[r2SCAN+rVV10] monoclinic (P21/c) ZrO2 with Ga on 3.12% of the cation sites, Sc on 3.12% of the cation sites and compensating vacancies on 1.56% of the O sites, stress-free, one quasi-random Zr30GaScO63 cell (remark: not checked against measurements): orientationally averaged ε∞ = 4.84
[r2SCAN with HSE06 band edges] zinc-blende GeSi, P at the Ge position (PGe), best-case growth conditions for incorporation, μ_P = -0.36 eV and μ_Ge = 0 eV with the elemental standard states as zero (remark: not checked against measurements): defect formation energy at the valence band maximum (q = +1) = 0.03 eV, formation energy for EF in the middle of the band gap = 0.57 eV
[r²SCAN] wurtzite ZnO (P63mc), Al on Zn's site next to a vacancy of Zn, charge -1 (remark: such values missed their lab check, which had only other elements): initial-state contribution to the Zn 2p XPS binding-energy shift from the pristine crystal, averaged over 2 atoms 2.7 Å from the defect centre = -0.42 eV, initial-state ΔBE(Zn 2p) vs. defect-free crystal (single atom at r = 2.8 Å from defect center) = -0.43 eV, initial-state ΔBE(Zn 2p) vs. defect-free crystal (single atom at r = 3.5 Å from defect center) = -0.64 eV, initial-state ΔBE(Zn 2p) vs. defect-free crystal (single atom at r = 3.6 Å from defect center) = -0.65 eV, initial-state Zn 2p core-level binding energy shift relative to the pristine crystal, averaged over 2 atoms at 4.2 Å from the defect center (lower value of 2 inequivalent site types at that distance) = -0.66 eV, Zn 2p BE(defective) − BE(pristine), initial state only, single atom, higher-valued of 2 kinds of site at 4.2 Å from the defect centre = -0.05 eV
[transition-state theory on rev-vdW-DF2//r2SCAN+rVV10] hydroxylated β-Ga2O3(010), with 5.8 terminal OH and 5.8 bridging OH per nm², reaction O-H* + InEt3 → O-InEt2* + C2H6 (first ligand exchange), 1.37 nm² cell (remark: r2SCAN+rVV10 missed its lab check on barriers): lg(k/s⁻¹), adsorbed state → TS, at 100 °C = 6.4, lg(k/s⁻¹), adsorbed state → TS, at 200 °C = 7.6, lg(k/s⁻¹), adsorbed state → TS, at 300 °C = 8.4, lg(k/s⁻¹), adsorbed state → TS, at 400 °C = 8.9
[LDA on r2SCAN+rVV10 geometries] (0001)-oriented wurtzite GaN between short-circuited carbon-terminated TaC(111) electrodes, film: 8 cation layers, single domain, electrodes: rock-salt TaC strained to film (remark: the same calculation in HSE06 missed its lab check; an interface reacted; in GaN, electron barriers came out too high and hole barriers too low): φBn at the interface where P points from the electrode into the film = 0.52 eV, conduction-band offset from the electrode Fermi level (P toward the interface) = 1.28 eV, p-type SBH (polarization away from the interface) = 1.44 eV, Schottky barrier for holes ΦBp (P toward the contact) = 0.68 eV
[r2SCAN-D4/SMD//B3LYP-D4] the aqueous cleavage of the Si-O bond of Si(OH)2F-OSi(OH)3 (a cluster model of SiO2) by water (helped by acetic acid), 3 further explicit waters, etchant at 1 mol/L, associative path (remark: this method missed its lab check): largest free energy barrier at 25 °C measured from the reactants or any preceding minimum = 55.4 kJ/mol, decadic logarithm of the Eyring–Polanyi rate per bond in s⁻¹ at 25 °C with etchant at 1 mol dm⁻³ = 3.1
[r²SCAN] amorphous phase of In-Ga-Zn-O with 2:3:1 cation stoichiometry, Ga atom (bonded to 4 O; to 5 O without the defect; 2.44 Å from the defect) at an O vacancy holding one H (charge +1; as H on metal; the missing O was bonded to 1 In and 2 Ga; nearest metals Ga at 2.0 Å, In at 2.0 Å, Ga at 2.4 Å, Ga at 3.5 Å and Zn at 3.5 Å) (remark: such values missed their lab check; a learned potential made the glass; the sign means little, as η is near 1): nuclear quadrupole coupling constant C_Q of ⁷¹Ga = 13.5 MHz, EFG asymmetry parameter η = 0.91
[ωB97M-V//ωB97X-D3(BJ) (ωB97X-V for some structures)] gas-phase reaction Ru(C6H6) + Si(NH2)4 → RuH(NHSi(NH2)3)(C6H6), second reactant: a molecular model of an amino group; surface modeled: silicon nitride (remark: not checked against measurements; another of the model's groups binds in the highest saddle, which may lie too low): activation enthalpy at 298 K relative to the separated reactants on the triplet surface = 16.7 kJ/mol
[r2SCAN+rVV10] a free-standing (010) film of 6 cation layers cut from monoclinic (P21/c) Hf0.5Zr0.5O2, Hf and Zr in alternate planes, with 1 NH3 taken up on each face per 27 Å² cell (remark: not checked against measurements; sensitive to the arrangement of H): cation layer 1–2 spacing change vs. bulk (layer 1 on the higher-E_vac side) = -0.2 %, cation layer 2–3 spacing change vs. bulk (layer 1 on the higher-E_vac side) = 0.3 %, cation layer 3–4 spacing change vs. bulk (layer 1 on the higher-E_vac side) = -0.2 %, cation layer 4–5 spacing change vs. bulk (layer 1 on the higher-E_vac side) = 0.2 %, cation layer 5–6 spacing change vs. bulk (layer 1 on the higher-E_vac side) = -0.1 %
[rev-vdW-DF2] surface reaction Si2H6_ads + Br_ads → SiH3SiH2_ads + HBr_ads on Si-terminated TaSi2(10-12) (remark: not checked against measurements; an adsorbate has partly split): ΔrE for separately adsorbed species = 1.09 eV
[PBE0-D3(BJ)//ωB97X-D3(BJ)] reaction Sn(SiH3)3(g) + e⁻ → Sn(SiH3)2⁻(g) + SiH3(g) (remark: not checked against measurements): minimum energy thermochemically required for the reaction at 0 K = 0.05 eV
[rev-vdW-DF2] F at a subsurface interstitial site of the Ni/Si-terminated NiSi(111) surface, axes b < a < c, 1.3 F atoms/nm², most stable site up to 2.15 Å deep (remark: a host atom moved far off its site; metastable, as a structure with a displaced host atom lies lower): wavenumber ν̃ of the lowest of three localised fluorine vibrations in a static lattice = 178 cm-1, F local vibrational mode (LVM) frequency, middle of three, host frozen = 208 cm-1, frozen-host frequency of the hardest of the three vibrational modes of the fluorine atom = 306 cm-1
[PBE0-D3(BJ)/SMD//B3LYP-D4] aqueous cleavage of the Si-H bond of Si(OSiH3)(SiH3)(OH)-H (a cluster model of silicon with oxygen) by water, 3 additional explicit water molecules, pure water, associative mechanism (remark: this method missed its lab check): ΔG of the reactant complex vs. separated reactants (25 °C) = 10.5 kJ/mol, Gibbs free energy of the first transition state (Si-O bond formation and 2 H transfers) relative to the separated reactants at 25 °C = 79.2 kJ/mol, Gibbs free energy of the intermediate (adduct) relative to the separated reactants at 25 °C = 76.2 kJ/mol, Gibbs free energy ΔG at 25 °C of the second transition state, in which the Si–H bond breaks and hydrogen is transferred, referenced to infinitely separated reactants = 80.9 kJ/mol, Gibbs free energy of the product complex relative to the separated reactants at 25 °C = -68.6 kJ/mol
[r²SCAN] indium monophosphide (F-43m), under uniaxial tension along [210], all other stress components relaxed: length of the most stretched In–P bond at 26.2% tensile strain = 2.811 Å, length of the most stretched In–P bond at 27.5% tensile strain = 2.816 Å
[RPBE//r2SCAN+rVV10] Mo(110) with 3.6×10¹⁴ Br/cm² on its terrace, etch step *MoBr3 + *Br → MoBr4(g) (the Mo is an adatom, and takes Br from the terrace), lateral cell area of 1.12 nm² (remark: not checked against measurements): E_act relative to an intermediate state = 0.31 eV, reverse barrier from an intermediate = 0.48 eV
[r²SCAN] wurtzite gallium mononitride, diffusion of N-site P via N vacancies, path: the lowest for long-range travel, charge +1 (remark: a rival form or path lies close; a doubtful electronic state; not checked against measurements): volume of migration, defined as +∂Em/∂p = 2.7 Å³, dE_m/dε for in-plane biaxial strain, (001) plane (ε > 0 in tension) = -124 meV/%, minimum strain derivative of the migration barrier over orientations, uniaxial stress along [100] (tensile strain positive) = -103 meV/%, maximum strain derivative of the migration barrier over orientations, uniaxial stress along [100] (tensile strain positive) = 57 meV/%
[PBE0-D3(BJ)//ωB97X-D3(BJ)] the gas-phase ion-pair formation e⁻ + Si(NH2)4 → Si(NH2)3⁺ + NH2⁻ + e⁻ (remark: not checked against measurements): minimum energy thermochemically required for the reaction at 0 K = 9.52 eV
[CCSD(T)//ωB97X-D3(BJ)] dissociative electron capture by gaseous PF2Cl to give PF2 + Cl⁻ (remark: not checked against measurements): minimum energy thermochemically required for the reaction at 0 K = 0.14 eV
[r2SCAN+rVV10] a regular Al-O bond near the interface of amorphous Al2O3 on amorphous InGaZn4O7, 2.9 Å into the amorphous Al2O3 from interface 1, total charge 0, reaction: Al-O + H2 → Al-H + H-O (remark: one path at one site in one model; the reactants have a lower arrangement; not checked against measurements): energy of the reaction-path starting point relative to the neutral site and H2 at infinite separation = 1.07 eV
[ωB97M-V without VV10//ωB97X-D3(BJ)] gaseous VS2, name: vanadium disulfide: electric dipole moment = 4.76 D
[transition-state theory on r2SCAN+rVV10] bare TiN(100) surface, MoF6 adsorbed on a full inhibitor layer of aniline (bound by aniline → C6H6N* + ½ H2; 4.5 per nm²), lateral cell area: 1.78 nm² (remark: not checked against measurements; it binds more strongly between the inhibitors; the adsorbed precursor is ionized, so this holds only at about one per cell; with estimated vibrations): Arrhenius activation energy for molecular desorption (400 °C) = 0.98 eV, log10 of the desorption prefactor of the molecularly adsorbed species in s⁻¹ at 400 °C = 15.3, 250 °C rate constant for desorption as the intact molecule, as log10(k/s⁻¹) = 5.9, 400 °C rate constant for desorption as the intact molecule, as log10(k/s⁻¹) = 8.0, 550 °C rate constant for desorption as the intact molecule, as log10(k/s⁻¹) = 9.3
[transition-state theory on ωB97M-V//PBE0-D3(BJ)] gas-phase reaction SiMe4 + NH3 → SiMe3(NH2) + CH4 (remark: not checked against measurements; the barrier from the reactants' complex may be much higher): log10(k′/s⁻¹), with k′ the pseudo-first-order rate constant at 100 Pa co-reactant and 200 °C = -20.6, log10(k′/s⁻¹), with k′ the pseudo-first-order rate constant at 100 Pa co-reactant and 300 °C = -16.3, log10(k′/s⁻¹), with k′ the pseudo-first-order rate constant at 100 Pa co-reactant and 400 °C = -13.4
[rev-vdW-DF2] CH2CH adsorbed on Co/Si-terminated CoSi(100): shortest C–Si bond length between adsorbate and surface = 1.88 Å, shortest C–Co bond length between adsorbate and surface = 2.05 Å, max. C-H bond length (adsorbate) = 1.10 Å, r(C–C) within the adsorbate = 1.41 Å
[optB88-vdW//r2SCAN+rVV10] amorphous HfO2 with 6.7 OH per nm², reaction [C6H5S]* + HfCl4 → Cl* + [C6H5S]HfCl3 at a full inhibitor layer of benzenethiol (bound by PhSH + OH* → C6H5S* + H2O; 4.2 per nm²), 1.19 nm² cell (remark: not checked against measurements; one patch of a glass that a learned potential made; other bonds change too): ETS relative to the separated reactants = 0.08 eV, barrier height measured from the adsorbed state = 0.63 eV, reaction energy from the separated reactants to the separated products = 0.31 eV
[DD-PBE0 on HSE06 geometries] β-trisilicon tetranitride (P6_3/m), P at the Si position (PSi), charge -2, spin 1/2, about C1 symmetry, nucleus: Si with 4 N at 1.72 to 1.74 Å, 5.18 Å from the atom with the most spin (remark: this charge is never the stable one; the isotropic part lacks core polarization): isotropic ²⁹Si hyperfine parameter A_iso = -4.79 MHz, A_dip(²⁹Si) (A∥ = A_iso + 2A_dip) = -0.30 MHz
[HSE] c-elemental silicon, vanadium interstitial, charge +2, spin 3/2, about Td symmetry, nucleus: Si with 4 Si at 2.34 to 2.35 Å, 4.82 Å from the atom with the most spin, mean of 4 alike: Voronoi spin population of the atom = 0.016 electrons, PAW-sphere s spin population of the atom = 0.002 electrons, l = 1 component of the spin population in the atom's PAW sphere = 0.005 electrons, d-projected spin magnetization within the atom's PAW sphere = 0.001 electrons
[r2SCAN-D4//ωB97X-D3(BJ)] gas-phase reaction Ru(tmm)(CO)2 + SiH3NHSiH3 → RuH(N(SiH3)2)(tmm)(CO)2, second reactant: a molecular model of an imide bridge; surface modeled: silicon nitride; tmm: trimethylenemethane (remark: not checked against measurements; the saddle lies below the product): activation enthalpy at 298 K relative to the separated reactants on the singlet surface = 53.0 kJ/mol
[CCSD(T) with measured sublimation enthalpies and rev-vdW-DF2's formation energy of the solid] reaction Ni(Me-amd)2(g) + 2/3 Si3H8(g) → NiSi2(s) + 2 HMe-amd(g) + 5/3 H2(g), HMe-amd: N,N'-dimethylacetamidine, Me-amd: N,N'-dimethylacetamidinate: ΔrH(298 K) = -2.64 eV
[transition-state theory on rev-vdW-DF2//r2SCAN+rVV10] bare W(110), reaction HfCp(NMe2)3 → C11H22HfN3* + H* (by C-H scission; HfCp(NMe2)3 = (cyclopentadienyl)tris(dimethylamido)hafnium) at a full inhibitor layer of butylphosphonic acid (bound by BuPO3H2 → PC4H10O3* + ½ H2; 5.4 per nm²), less one molecule per cell,, 1.48 nm² cell, gas at 10 Pa (remark: not checked against measurements; from a constrained structure, not a true saddle; the reference layer relaxed to a lower form; with estimated vibrations): log10 of the first-order rate constant for reaction of the adsorbed species, in s⁻¹, at 250 °C = -50.3
[rev-vdW-DF2 with HSE06 band edges] lead zirconate titanate 50/50 (R3m), Si at the Zr position (SiZr), each chemical potential set to the energy per atom of the pure element (remark: not checked against measurements): formation energy for EF in the middle of the band gap = 2.60 eV, ground-state defect charge for EF − EV = Eg/2 = 0.00 e
[PW6B95-D3(BJ)//ωB97X-D3(BJ)] the gas-phase ligand exchange RhCl3 + Si2H6 → RhHCl2 + SiH3SiH2Cl (remark: not checked against measurements; a ground state's spin is unsure): heat of reaction ΔH at 298 K = -101.6 kJ/mol
[RPBE on r2SCAN geometries] ruthenium monoaluminide (Pm-3m), W at the Ru position (WRu) (remark: not checked against measurements): dissolution energy of W with elemental bulk W and Ru as reference states = 1.37 eV